Simulation summary

Task: estimate the r²SCAN+rVV10 result for zinc-blende-type GaN alloyed with Li and Ta at cation fractions of 16.7% and 16.7%, respectively (fully relaxed Ga$_{32}$Li$_8$Ta$_8$N$_{48}$ supercell, one special quasi-random structure).
Answer: CN_eff(Ga) 3.8, average bond distance of Ga to its bonded neighbors 1.941 Å, CN_eff(Ta) 3.9, average bond distance of Ta to its bonded neighbors 1.940 Å, CN_eff(Li) 3.7 and average bond distance of Li to its bonded neighbors 2.034 Å

Task: estimate the r²SCAN+rVV10 result for ZrO$_2$ (polar orthorhombic Pca2₁) doped with Ga on 12.5% of the cation sublattice and charge-balanced by vacancies on 3.12% of O sites (film constrained in plane to the (001) net of the polar phase, biaxially strained by -2%, own lowest-energy orientation, alloy modeled by one Zr$_{28}$Ga$_4$O$_{62}$ SQS).
Answer: CN_eff(Ga) 5.1, average bond distance of Ga to its bonded neighbors 1.959 Å, CN_eff(Zr) 6.3, average bond distance of Zr to its bonded neighbors 2.128 Å, CN_eff(O) 3.2 and average bond distance of O to its bonded neighbors 2.105 Å

Task: estimate the r²SCAN+rVV10 result for Gd-doped layered hexagonal GaN (33.3% of cation sites, layers held flat) (wz (0001) in-plane lattice, ε$_∥$ = -2%, 1 SQS, Ga$_{32}$Gd$_{16}$N$_{48}$).
Answer: CN_eff(Ga) 3.2, average bond distance of Ga to its bonded neighbors 1.883 Å, CN_eff(Gd) 4.0, average bond distance of Gd to its bonded neighbors 2.257 Å, CN_eff(N) 2.7 and average bond distance of N to its bonded neighbors 1.924 Å

Task: estimate the r²SCAN+rVV10 result for rock salt GaN with Be on 4.17% of the cation sites and Hf on 4.17% of the cation sites (stress-free, one quasi-random Ga44Be2Hf2N48 cell).
Answer: CN_eff(Ga) 5.9, average bond distance of Ga to its bonded neighbors 2.104 Å, CN_eff(Hf) 5.9, average bond distance of Hf to its bonded neighbors 2.167 Å, CN_eff(Be) 3.0 and average bond distance of Be to its bonded neighbors 1.714 Å